Simulation summary

With r²SCAN+rVV10, we obtain for the (112) face of magnesium sulfate (Cmcm) an ionization potential (IP) of 8.34 eV.
With r²SCAN, we obtain for Li2MnSiO6 (P21/m) a theoretical band gap of 1.51 eV.
With r²SCAN, we obtain for ZnSr2SiS5 (P21) a formation energy from the elements of -1.52 eV per atom.
With vdW-DF3-opt2, we obtain for tin selenide (P213) a formation energy from the elements of -0.38 eV per atom. When SnSe (Pnma) is measured, the formation enthalpy is -88.7 kJ/mol (298.15 K).
With r²SCAN, we obtain for WPt2O5 (P1) (remark: the magnetic order is undecided) a net magnetic moment μ of 0.03 Bohr magnetons per atom.
Calculations on CaSr2H6 (Pnma) (reaction: release_H2) with the RPA on a reaction (on r²SCAN's orbitals) yield a RPA decomposition energy per H2 released of 1.94 eV per molecule.
Calculations on Al2Pt3Se6 (Pnnm) (without spin polarization) with r²SCAN+rVV10 yield a V/N of 22.1 Å^3/atom.
With r²SCAN with spin-orbit coupling, self-consistent, we obtain for MnFe2CoPt4 (P4/mmm) a MCA constant K from self-consistent r2SCAN calculations of -0.79 MJ/m³ and a self-consistent r2SCAN magnetic anisotropy energy per magnetic atom of -0.137 meV.